Calculated properties

| Compound | Case | Functional | Result |
|---|---|---|---|
| one gallium atom incorporated on the silicon sublattice of TiSi at 3.4 Å below the Si/Ti-terminated (210) face | axes b < c < a | rev-vdW-DF2 | height of Ga above the clean surface's top atoms -3.33 Å; displacement of Ga from the lattice site 0.06 Å; distance from Ga to the nearest Si 2.42 Å; distance from Ga to the nearest Ti 2.56 Å; Bader charge of Ga -0.94 e; largest displacement of a host atom 0.08 Å |
| Ga in place of one Si atom 3.8 Å below the Co/Si-terminated CoSi2(110) surface | - | rev-vdW-DF2 | height of Ga above the clean surface's top atoms -3.76 Å; displacement of Ga from the lattice site 0.04 Å; distance from Ga to the nearest Co 2.38 Å; distance from Ga to the nearest Si 2.67 Å; Bader charge of Ga 0.43 e; largest displacement of a host atom 0.13 Å |
| Ga in place of one Si atom 2.6 Å below the Si/Ti-terminated Ti5Si3(0001) surface | - | rev-vdW-DF2 | height of Ga above the clean surface's top atoms -2.57 Å; displacement of Ga from the lattice site 0.01 Å; distance from Ga to the nearest Ti 2.61 Å; distance from Ga to the nearest Si 2.98 Å; Bader charge of Ga -1.37 e; largest displacement of a host atom 0.05 Å |